Computed values

Mo4V(010) surface in C2/m, no. 12, 4.4 Å film by rMS-RPBEl -> workfunction 4.32 eV